First-principles data

YInGe$_{2}$O$_{7}$ (C2), (001)-plane biaxial strain: +1% | hybrid DFT (HSE06) | theoretical VBM–CBM gap: 4.67 eV
BaSr$_{3}$Te$_{2}$Br$_{4}$ (Pm) | r2SCAN+D3(BJ) | theoretical VBM–CBM gap: 3.12 eV
Pb$_{3}$SnS$_{4}$ (P4/mmm) | hybrid DFT (HSE06) | theoretical VBM–CBM gap: 0.26 eV
NaBaSF (P4/nmm), +3.6% uniaxial strain along [001] | RS-DDH | theoretical VBM–CBM gap: 5.26 eV
NbRhNi (I4mm) | hybrid DFT (HSE06) | theoretical VBM–CBM gap: 0.00 eV
BaMg$_{2}$SeS$_{2}$ (Immm), uniaxial strain ∥ [001]: +3%, transverse dimensions constant | TASK | theoretical VBM–CBM gap: 3.34 eV
LaFClI (R3m), (0001)-plane biaxial strain: +0.75% | HSE06+D3 | theoretical VBM–CBM gap: 4.28 eV
AlB$_{3}$PAs$_{3}$ (Pm) | AM05 | theoretical VBM–CBM gap: 0.00 eV
ScPd$_{5}$S (P4/mmm) | hybrid DFT (HSE06) | theoretical VBM–CBM gap: 0.00 eV
MgZnS2 (R3m), -1.5% biaxial strain in the (0001) plane | hybrid DFT (HSE06) | theoretical VBM–CBM gap: 3.72 eV
LuScAs$_{2}$O$_{8}$ (I$\bar{4}$m2) | DFT-PBEsol | theoretical VBM–CBM gap: 3.81 eV
α-oxygen, at 1.5 GPa | rVV10 | theoretical VBM–CBM gap: 0.75 eV
cristobalite-type BAsO4 (I-4) | rSCAN | theoretical VBM–CBM gap: 5.32 eV
Mg$_{3}$Zn$_{3}$S$_{2}$Se$_{4}$ (Cm), uniaxial strain ∥ [010]: +2%, transverse dimensions constant | DFT (LDA) | theoretical VBM–CBM gap: 1.68 eV
Ti$_{2}$Zn$_{2}$Sn (Cmmm) | vdW-DF3-opt1 | theoretical VBM–CBM gap: 0.00 eV
Mg2V2I3Br5 (Cm) | SCAN0 (remark: not the ground state) | theoretical VBM–CBM gap: 5.20 eV